DFT results

RPBE predicts that ScCd2 (Fd-3m) has a density of states within about 0.2 eV of the Fermi energy of 1.098 states/eV per atom.

SCAN predicts that Ti$_{2}$YScO$_{6}$ (P3m1) (at p = 3 GPa) has a density of states within about 0.2 eV of the Fermi energy of 0.369 states/eV per atom, a spin polarization near the Fermi level of 100 % and a largest single-site spin moment (m$_{max}$) of 0.951 μB.

GGA-PBE predicts that CoPdSi2 (P21) (+2% biaxial strain in the (100) plane) has a density of states within about 0.2 eV of the Fermi energy of 0.430 states/eV per atom, an E(ε) − E(0) of 6.282 meV/atom and a mean biaxial stress (tension positive) of 3.806 GPa.

r²SCAN gives Pt4SiGe5 (Imm2) a density of states within about 0.2 eV of the Fermi energy of 0.429 states/eV per atom.

GGA-PBE gives Sr$_{2}$Y$_{2}$CP$_{2}$ (P$\bar{6}$m2) (+3% [1$\bar{1}$00] uniaxial strain) a density of states within about 0.2 eV of the Fermi energy of 0.183 states/eV per atom, an E(ε) − E(0) of 4.131 meV/atom and a longitudinal stress in uniaxial tension (+) or compression (−) of 1.780 GPa.

GGA-PBE predicts that HfTa3C2O2 (P3m1) (on the lattice of HfTa3C2N2) has a density of states within about 0.2 eV of the Fermi energy of 0.705 states/eV per atom.

WC predicts that Hg$_{5}$SeTe$_{4}$ (I4/mmm) has a density of states within about 0.2 eV of the Fermi energy of 0.579 states/eV per atom.

GGA-PBE gives Ti$_{3}$Co$_{3}$GeSi$_{2}$ (P$\bar{6}$) a density of states within about 0.2 eV of the Fermi energy of 0.749 states/eV per atom.

SCAN gives ScZrTaV (Pmm2) a density of states within about 0.2 eV of the Fermi energy of 0.983 states/eV per atom and a Fermi-surface average of v$_{F}$ of 3.318 10⁵ m/s.

PBE+D4+U predicts that Pr$_{3}$CdC (Pm$\bar{3}$m) has a density of states within about 0.2 eV of the Fermi energy of 0.938 states/eV per atom, a spin polarization near the Fermi level of 0.21 % and a largest single-site spin moment (m$_{max}$) of 1.984 μB.

r²SCAN predicts that Ti2HgN2 (P4mm) (at 10 GPa) has a density of states within about 0.2 eV of the Fermi energy of 0.382 states/eV per atom.

r²SCAN+rVV10 predicts that AuIn$_{4}$ (C2/m) (uniaxial [010] strain of +1.6%, laterally clamped) has a density of states within about 0.2 eV of the Fermi energy of 0.388 states/eV per atom.

SCAN gives oP10-iron tetraboride ((100) in-plane biaxial strain of -2.4%) a density of states within about 0.2 eV of the Fermi energy of 0.296 states/eV per atom, an E(ε) − E(0) of 18.60 meV/atom and a mean biaxial stress (tension positive) of -17.19 GPa.

revTPSS predicts that TaZrC (P3m1) (keeping the TaVC lattice) has a density of states within about 0.2 eV of the Fermi energy of 0.602 states/eV per atom and a Fermi-surface average of v$_{F}$ of 4.024 10⁵ m/s.

GGA-PBEsol predicts that Mo$_{6}$PtAl (Pm$\bar{3}$) (+1.5% [110] uniaxial strain) has a density of states within about 0.2 eV of the Fermi energy of 0.529 states/eV per atom, an E(ε) − E(0) of 2.968 meV/atom and a longitudinal stress in uniaxial tension (+) or compression (−) of 4.391 GPa.

TPSS predicts that Ta$_{2}$Nb$_{2}$Si$_{3}$Ge (Pm) (+1.5% biaxial strain in (001), no Poisson relaxation) has a density of states within about 0.2 eV of the Fermi energy of 0.417 states/eV per atom.

optB88-vdW gives TaSSe (P3m1) a density of states within about 0.2 eV of the Fermi energy of 0.564 states/eV per atom and a Fermi-surface average of v$_{F}$ of 4.695 10⁵ m/s.

GFN1-xTB (tight binding) gives SiGe (P63/mmc) a density of states within about 0.2 eV of the Fermi energy of 0.487 states/eV per atom, a Fermi-surface average of v$_{F}$ of 6.343 10⁵ m/s and a relative total energy (P3m1 phase taken as zero) of 378.9 meV/atom.

r²SCAN predicts that HfTi2NbSi4 (Pmmm) (+1.2% biaxial strain in the (001) plane) has a density of states within about 0.2 eV of the Fermi energy of 0.542 states/eV per atom, an E(ε) − E(0) of 2.298 meV/atom and a mean biaxial stress (tension positive) of 1.971 GPa.

GGA-PBE gives CoNi$_{3}$Si$_{4}$ (R3) ((0001) in-plane biaxial strain of -1.5%) a density of states within about 0.2 eV of the Fermi energy of 0.266 states/eV per atom.

PBE+D3(BJ) predicts that Hf$_{3}$Te$_{4}$ (R$\bar{3}$m) (+1.5% biaxial strain in (0001), no Poisson relaxation) has a density of states within about 0.2 eV of the Fermi energy of 0.776 states/eV per atom and a mean biaxial stress (tension positive) of 1.514 GPa.

revPBE predicts that Pb$_{2}$TiTaO$_{6}$ (I4/m) has a density of states within about 0.2 eV of the Fermi energy of 0.296 states/eV per atom.

GGA-PBE gives Hf$_{2}$RuNi (P4/mmm) a density of states within about 0.2 eV of the Fermi energy of 0.695 states/eV per atom.

GGA-PBEsol predicts that MnZnTe$_{2}$ (R$\bar{3}$m) (+2.4% [0001] uniaxial strain) has a density of states within about 0.2 eV of the Fermi energy of 0.510 states/eV per atom, a Fermi-surface average of v$_{F}$ of 4.904 10⁵ m/s, a spin polarization near the Fermi level of -2.37 %, a largest single-site spin moment (m$_{max}$) of 3.539 μB, an E(ε) − E(0) of 2.646 meV/atom and a longitudinal stress in uniaxial tension (+) or compression (−) of 1.503 GPa.